First-principles data

1. F-terminated amorphous Al$_2$O$_3$ (7.2 F nm⁻²), surface Al atom (bonded to F and 3 O, and to F of the adsorbate; 3.5 Å below the adsorbate-free surface's top heavy atom) beside reacted MoF6 (turned into F6MoO (with O from the slab, on Al)), θ = 0.90 nm⁻²: r2SCAN+rVV10 (remark: one small patch, and a learned potential made the glass; the surface is metastable, as it has a lower form; other products may be lower) bond distance R(Al–F) 1.77 Å, length of the shortest aluminum–oxygen bond 1.80 Å, d$_{max}$(Al–O) 1.83 Å, Al(surface)-F(adsorbate) bond distance 1.78 Å